Computed values

Formula & Symmetry & Case & Method & Remark & Result \\
\hline
alpha-quartz silicon(IV) oxide & P3$_2$21 & Si-site Zn, minimum-energy configuration at every charge state & DD-r²SCAN & depends on the cell's size; not checked against measurements & relaxation volume (charge 0) 22.1 Å³; slope of the formation energy with tensile biaxial strain in the (001) plane (charge 0) -142 meV/%; slope of the formation energy with tensile strain under uniaxial stress along [100] (charge 0, minimum over orientations) -126 meV/%; slope of the formation energy with tensile strain under uniaxial stress along [100] (charge 0, maximum over orientations) 13 meV/% \\
cubic Sc2O3 & Ia-3 & Mg on Sc's site, in its lowest form at each charge & r2SCAN meta-GGA & not checked against measurements & relaxation volume (charge -1, Fermi level at the valence band top) -1.0 Å³; relaxation volume (charge -1, Fermi level at the conduction band bottom) -2.3 Å³; slope of the formation energy with tensile biaxial strain in the (001) plane (charge -1, Fermi level at the valence band top) 13 meV/%; slope of the formation energy with tensile strain under uniaxial stress along [110] (charge -1, Fermi level at the valence band top, minimum over orientations) 1 meV/%; slope of the formation energy with tensile strain under uniaxial stress along [110] (charge -1, Fermi level at the valence band top, maximum over orientations) 9 meV/% \\
cubic aluminium & Fm-3m & Zn-vacancy complex (V$_{Al}$–Zn$_{Al}$), most stable configuration on the diffusion path & DFT (PBEsol) & a rival form or path lies close; this method missed its lab check & relaxation volume -6.8 Å³ \\
beta-Ga2O3 & C2/m & interstitial Ni, in the lowest form on its migration path & r2SCAN meta-GGA & a rival form or path lies close; not checked against measurements & relaxation volume (charge +2, Fermi level at the valence band top) 15.1 Å³; relaxation volume (charge +2, Fermi level at the conduction band bottom) 29.5 Å³ \\
θ-Al2O3 & C2/m & interstitial As, in the lowest form on its migration path & DFT (PBEsol) & a rival form or path lies close; not checked against measurements & relaxation volume (charge -1, Fermi level at the valence band top) 27.2 Å³; relaxation volume (charge -1, Fermi level at the conduction band bottom) 20.0 Å³ \\
ZB indium monophosphide & - & In-site Na, minimum-energy configuration at every charge state & HSE06 hybrid DFT & - & relaxation volume (charge -2, Fermi level at the valence band top) 7.3 Å³; relaxation volume (charge -2, Fermi level at the conduction band bottom) -21.1 Å³; slope of the formation energy with tensile biaxial strain in the (001) plane (charge -2, Fermi level at the valence band top) -29 meV/%; slope of the formation energy with tensile strain under uniaxial stress along [110] (charge -2, Fermi level at the valence band top) -15 meV/% \\
diamond-cubic Ge & Fd-3m & vacancy of Ge, in its lowest form at each charge & DD-r²SCAN & the spin is unsure & relaxation volume (charge -2, Fermi level at the valence band top) -17.5 Å³; relaxation volume (charge -2, Fermi level at the conduction band bottom) -32.9 Å³; slope of the formation energy with tensile biaxial strain in the (001) plane (charge -2, Fermi level at the valence band top, minimum over orientations) 64 meV/%; slope of the formation energy with tensile biaxial strain in the (001) plane (charge -2, Fermi level at the valence band top, maximum over orientations) 187 meV/%; slope of the formation energy with tensile strain under uniaxial stress along [110] (charge -2, Fermi level at the valence band top, minimum over orientations) 31 meV/%; slope of the formation energy with tensile strain under uniaxial stress along [110] (charge -2, Fermi level at the valence band top, maximum over orientations) 92 meV/% \\
cubic molybdenum & Im-3m & B in an interstitial position, most stable configuration on the diffusion path & DFT (PBEsol) & this method missed its lab check & relaxation volume 9.5 Å³ \\
Cu & Fm-3m & Ga on Cu's site next to a vacancy of Cu, in the lowest form on its migration path & r2SCAN meta-GGA & a rival form or path lies close; the same calculation in PBEsol missed its lab check & relaxation volume -1.4 Å³ \\
rock salt magnesium monoxide & - & vacancy–F complex (V$_{O}$–F$_{O}$), most stable configuration on the diffusion path & HSE06 hybrid DFT & a rival form or path lies close; not checked against measurements & relaxation volume (charge +1, Fermi level at the valence band top) 4.4 Å³; relaxation volume (charge +1, Fermi level at the conduction band bottom) 14.7 Å³ \\
fluorite-type CoSi2 & Fm-3m & In on Co's site & RPBE & not checked against measurements & relaxation volume 20.2 Å³; slope of the formation energy with tensile biaxial strain in the (001) plane -161 meV/%; slope of the formation energy with tensile strain under uniaxial stress along [100] -50 meV/% \\
4H-carborundum & - & B–B complex (B$_{C}$–B$_{C}$), minimum-energy configuration at every charge state & DD-r²SCAN & not checked against measurements & relaxation volume (charge -1, Fermi level at the valence band top) 9.8 Å³; relaxation volume (charge -1, Fermi level at the conduction band bottom) 9.3 Å³; slope of the formation energy with tensile biaxial strain in the (001) plane (charge -1, Fermi level at the valence band top) -178 meV/%; slope of the formation energy with tensile strain under uniaxial stress along [100] (charge -1, Fermi level at the valence band top, minimum over orientations) -111 meV/%; slope of the formation energy with tensile strain under uniaxial stress along [100] (charge -1, Fermi level at the valence band top, maximum over orientations) 9 meV/% \\
argutite (germanium(IV) oxide) & - & vacancy–F complex (V$_{O}$–F$_{O}$), most stable configuration on the diffusion path & HSE06 hybrid DFT & the pair may not be bound; a rival form or path lies close; not checked against measurements & relaxation volume (charge +3, Fermi level at the valence band top) 6.7 Å³; relaxation volume (charge +3, Fermi level at the conduction band bottom) 32.1 Å³ \\
cubic gold & Fm-3m & substitutional Sn impurity & r2SCAN meta-GGA & the same calculation in PBEsol missed its lab check & relaxation volume 4.9 Å³; slope of the formation energy with tensile biaxial strain in the (111) plane -26 meV/%; slope of the formation energy with tensile strain under uniaxial stress along [100] -3 meV/% \\
wurtzite gallium mononitride & - & N-site Ge, minimum-energy configuration at every charge state & r2SCAN meta-GGA & not checked against measurements & relaxation volume (charge 0) 18.2 Å³; slope of the formation energy with tensile biaxial strain in the (001) plane (charge 0) -290 meV/%; slope of the formation energy with tensile strain under uniaxial stress along [100] (charge 0, minimum over orientations) -142 meV/%; slope of the formation energy with tensile strain under uniaxial stress along [100] (charge 0, maximum over orientations) -76 meV/% \\
tetragonal diplatinum silicide & I4/mmm & off-center N on the Si site & r2SCAN meta-GGA & - & relaxation volume (216-site supercell) -1.8 Å³; distance from the defect atom to the nearest Pt atom 2.07 Å; displacement of the N defect atom from the center of its site 0.80 Å; Bader charge of the N defect atom -0.79 e \\